First-principles data

Formula & Case & Theory & Remark & Result \\
\hline
Si-O bond breaking by OH⁻(aq) in SiO$_2$ modeled as a SiF$_3$-OSi(OSiH$_3$)$_3$ cluster & extra explicit waters: 3, etchant: 1 M, mechanism: associative & PBE0-D3(BJ)/SMD//B3LYP-D4 & this method missed its lab check & ΔG(separated reactants → reactant complex) at 25 °C 33.5 kJ mol⁻¹; Gibbs free energy of the first intermediate (adduct) relative to the separated reactants at 25 °C -78.4 kJ mol⁻¹; Gibbs free energy of TS2 (Si–O bond formation) relative to the separated reactants at 25 °C -45.5 kJ mol⁻¹; second-intermediate free energy referenced to the free reactants (adduct, 25 °C) -51.7 kJ mol⁻¹; free-energy change from the separated reactants to the third transition state at 25 °C (breaking of the Si-O bond and transfer of 3 H) -9.7 kJ mol⁻¹; Gibbs free energy of the product complex relative to the separated reactants at 25 °C -64.5 kJ mol⁻¹ \\
aqueous cleavage of the Si-O bond of Si(CH2SiH3)(OH)2-OSiH3 (a cluster model of a low-k film or a silane's monolayer) by OH⁻ & extra explicit waters: 3, etchant: 1 M, mechanism: associative & r²SCAN-D4/SMD//B3LYP-D4 & this method missed its lab check & ΔG(separated reactants → reactant complex) at 25 °C -21.6 kJ mol⁻¹; free energy of the Si–O bond-forming transition state TS1 relative to the isolated reactants at 25 °C 42.4 kJ mol⁻¹; Gibbs free energy of the intermediate (adduct) relative to the separated reactants at 25 °C 21.7 kJ mol⁻¹; G(TS2) − G(separated reactants) for the Si–O bond-breaking step at 25 °C 35.4 kJ mol⁻¹; Gibbs free energy of the product complex relative to the separated reactants at 25 °C -20.5 kJ mol⁻¹ \\
the aqueous cleavage of the In-O bond of In(OH)2(H2O)-OZn(OH)(H2O)2 (a cluster model of an oxide of In, Ga, Zn or Sn, such as IGZO or ITO) by HCl & 3 further explicit waters, etchant at 1 mol/L, its parts already together, a path on which the metal first binds the new group & PBE0-D3(BJ)/SMD//B3LYP-D4 & this method missed its lab check; includes the metal's uptake of water; the metal may hold too few waters; forms with a further bridge, which can be much lower, were left out & ΔG(separated reactants → reactant complex) at 25 °C -58.6 kJ mol⁻¹; free energy of the In–Cl bond-forming transition state TS1 relative to the isolated reactants at 25 °C -48.4 kJ mol⁻¹; Gibbs free energy of the first intermediate (bond intact, new non-water ligand on the metal) relative to the separated reactants at 25 °C -75.0 kJ mol⁻¹; relative Gibbs energy of TS2 (hydrogen transfer, 25 °C, separated reactants as zero) -56.2 kJ mol⁻¹; Gibbs energy of the 2nd intermediate with respect to the infinitely separated reactants at 25 °C (bond retained, new group other than water coordinated to the metal) -53.5 kJ mol⁻¹; TS3 free energy vs. free reactants (In-O bond rupture, 25 °C) -49.8 kJ mol⁻¹ \\
H$_3$PO$_4$-facilitated rupture of the Si–N linkage Si(OH)$_2$-NH by H2O in a cyclic Si(OH)$_2$NH(SiH$_2$NH)$_3$ cluster model of silicon nitride under aqueous conditions & extra explicit waters: 3, etchant: 1 M, mechanism: associative & PBE0-D3(BJ)/SMD//B3LYP-D4 & this method missed its lab check & ΔG(separated reactants → reactant complex) at 25 °C 15.2 kJ mol⁻¹; free energy of the Si–O bond-forming transition state TS1 relative to the isolated reactants at 25 °C 48.8 kJ mol⁻¹; Gibbs free energy of the first intermediate (adduct) relative to the separated reactants at 25 °C 34.6 kJ mol⁻¹; relative Gibbs energy of TS2 (hydrogen transfer, 25 °C, separated reactants as zero) 48.9 kJ mol⁻¹; second-intermediate free energy referenced to the free reactants (adduct, 25 °C) 34.0 kJ mol⁻¹; TS3 free energy vs. free reactants (Si-N bond rupture, 25 °C) 41.5 kJ mol⁻¹ \\
reaction Si(SiH$_3$)$_2$(OH)-SiH$_3$ + HCl (Si-Si cleavage, aqueous, Si cluster model) & 3 more waters included explicitly, 1 mol dm⁻³ etchant with its components already associated, proceeds directly with no adduct & PBE0-D3(BJ)/SMD//B3LYP-D4 & this method missed its lab check & ΔG(separated reactants → reactant complex) at 25 °C 9.9 kJ mol⁻¹; Gibbs energy of activation Δ‡G at 25 °C referenced to the separated reactants (Si–Cl bond making, Si–Si bond breaking, 2 hydrogen transfers) 122.1 kJ mol⁻¹; Gibbs free energy of the product complex relative to the separated reactants at 25 °C -34.3 kJ mol⁻¹ \\
Si–O bond cleavage in Si(OH)$_3$-OGa(OH)$_2$(H$_2$O) (gallium silicate cluster model) by H$_3$PO$_4$ in aqueous solution & extra explicit waters: 3, etchant: 1 M, mechanism: associative & ωB97M-V/C-PCM//B3LYP-D4 & this method missed its lab check; includes the metal's uptake of water; the metal may hold too few waters; forms with a further bridge, which can be much lower, were left out & ΔG(separated reactants → reactant complex) at 25 °C -23.8 kJ mol⁻¹; ΔG‡(TS1) relative to separated reactants (Si–O formation + 2 H transfers, 25 °C) 49.4 kJ mol⁻¹; Gibbs free energy of the intermediate (adduct) relative to the separated reactants at 25 °C 37.3 kJ mol⁻¹; Gibbs free energy of the product complex relative to the separated reactants at 25 °C 0.9 kJ mol⁻¹ \\
aqueous cleavage of the Si-O bond of SiF2-O in the ring SiF2O(SiH2O)4 (a cluster model of SiO2) by HF with H3O⁺ & associative reaction path, 1 M etchant as a preformed complex, 3 added explicit waters & r²SCAN-D4/SMD//B3LYP-D4 & this method missed its lab check & ΔG(separated reactants → reactant complex) at 25 °C 36.8 kJ mol⁻¹; relative Gibbs energy of TS1 (Si-F bond forming and H transfer, 25 °C, separated reactants taken as zero) 51.0 kJ mol⁻¹; Gibbs free energy of the first intermediate (adduct) relative to the separated reactants at 25 °C 35.8 kJ mol⁻¹; second-intermediate free energy referenced to the free reactants (adduct, 25 °C) 48.0 kJ mol⁻¹; Gibbs free energy of the product complex relative to the separated reactants at 25 °C 31.4 kJ mol⁻¹ \\
Si(OH)-Si + HF$_2$⁻ reaction in water (Si–Si cleavage below the dimer, H-capped Si9 cluster of Si(100)) & extra explicit waters: 3, etchant: 1 M, mechanism: associative & LC-ωPBE-D3(BJ)/SMD//B3LYP-D4 & this method missed its lab check & ΔG(separated reactants → reactant complex) at 25 °C 26.1 kJ mol⁻¹; ΔG‡(TS1) relative to separated reactants (Si–F formation + 2 H transfers, 25 °C) 57.3 kJ mol⁻¹; Gibbs free energy of the first intermediate (adduct) relative to the separated reactants at 25 °C 44.0 kJ mol⁻¹; Gibbs energy change from the separated reactants to transition state 2 (Si–Si bond scission) at 25 °C 81.5 kJ mol⁻¹; relative free energy of the bond-cleaved second intermediate bearing a new group on its center (25 °C, sum of isolated reactants set to zero) 74.8 kJ mol⁻¹; ΔG(separated reactants → TS3) at 25 °C with 3 H transfers in TS3 75.5 kJ mol⁻¹ \\
the aqueous cleavage of the Si-Si bond of SiH2(OH)-Si(GeH3)3 (a cluster model of SiGe) by OH⁻ & 3 further explicit waters, etchant at 1 mol/L, associative path & LC-ωPBE-D3(BJ)/SMD//B3LYP-D4 & this method missed its lab check & ΔG(separated reactants → reactant complex) at 25 °C -6.7 kJ mol⁻¹; free energy of the Si–O bond-forming transition state TS1 relative to the isolated reactants at 25 °C 47.3 kJ mol⁻¹; Gibbs free energy of the first intermediate (adduct) relative to the separated reactants at 25 °C 18.0 kJ mol⁻¹; relative free energy of the bond-cleaved second intermediate bearing a new group on its center (25 °C, sum of isolated reactants set to zero) -7.0 kJ mol⁻¹; G(TS3, H transfer) − G(isolated reactants) at 25 °C 3.0 kJ mol⁻¹; Gibbs free energy of the product complex relative to the separated reactants at 25 °C -82.2 kJ mol⁻¹ \\
the aqueous oxidation of the Si-C bond of SiF3-CH3 (a cluster model of a low-k organosilicate) by HO2⁻ & 3 further explicit waters, etchant at 1 mol/L, multistep oxidation & ωB97M-V/C-PCM//B3LYP-D4 & this method missed its lab check & ΔG(separated reactants → reactant complex) at 25 °C 37.6 kJ mol⁻¹; Gibbs free energy of the intermediate (adduct) relative to the separated reactants at 25 °C -32.1 kJ mol⁻¹; Gibbs free energy of the product complex relative to the separated reactants at 25 °C -395.6 kJ mol⁻¹ \\
the aqueous cleavage of the Si-O bond of Si(OH)2F-OH by HF2⁻ & 3 further explicit waters, etchant at 1 mol/L, associative path & PBE0-D3(BJ)/SMD//B3LYP-D4 & this method missed its lab check & ΔG(separated reactants → reactant complex) at 25 °C -0.9 kJ mol⁻¹; relative Gibbs energy of TS1 (Si-F bond forming and H transfer, 25 °C, separated reactants taken as zero) 32.0 kJ mol⁻¹; Gibbs free energy of the first intermediate (adduct) relative to the separated reactants at 25 °C 7.6 kJ mol⁻¹; ΔG(TS2, 2 H transfers) vs. separated reactants at 25 °C 23.2 kJ mol⁻¹; second-intermediate free energy referenced to the free reactants (adduct, 25 °C) 20.7 kJ mol⁻¹; TS3 free energy vs. free reactants (Si-O bond rupture, 25 °C) 28.9 kJ mol⁻¹ \\
aqueous cleavage of the Si-O bond of Si(OH)3-OH by two HF & associative reaction path, 1 M etchant as a preformed complex, 3 added explicit waters & r²SCAN-D4/SMD//B3LYP-D4 & this method missed its lab check & ΔG(separated reactants → reactant complex) at 25 °C 15.5 kJ mol⁻¹; relative Gibbs energy of TS1 (Si-F bond forming and H transfer, 25 °C, separated reactants taken as zero) 49.5 kJ mol⁻¹; Gibbs free energy of the first intermediate (adduct) relative to the separated reactants at 25 °C 22.9 kJ mol⁻¹; ΔG(TS2, 3 H transfers) vs. separated reactants at 25 °C 25.8 kJ mol⁻¹; second-intermediate free energy referenced to the free reactants (adduct, 25 °C) 18.7 kJ mol⁻¹; TS3 free energy vs. free reactants (Si-O bond rupture, 25 °C) 23.5 kJ mol⁻¹ \\